Simulation summary

Na2AuBi (P63/mmc)
functional: DFT-r2SCAN
formation energy per atom: -0.41 eV atom⁻¹

Hf4 Nb3 O18 Ta1 (P1, #1)
functional: r²SCAN+rVV10
formation energy per atom: -3.40 eV atom⁻¹

CoGe (P6/mmm)
functional: DFT-r2SCAN
formation energy per atom: -0.06 eV atom⁻¹

Li4 Mn5 O9 (P1, #1)
functional: DFT-r2SCAN
formation energy per atom: -2.13 eV atom⁻¹

LaN (Pmmn)
functional: r²SCAN+rVV10
formation energy per atom: -1.58 eV atom⁻¹
experimental value: LaN (Fm-3m): formation enthalpy = -72 kcal/mol (298 K)

K2CuAlC6 (Imma)
functional: DFT-r2SCAN
formation energy per atom: 0.27 eV atom⁻¹

As2 S1 Se1 (Pc, #7)
functional: rev-vdW-DF2
formation energy per atom: -0.08 eV atom⁻¹

Ni5 Sb4 Ti4 (P4̄3m, #215)
functional: DFT-r2SCAN
formation energy per atom: -0.48 eV atom⁻¹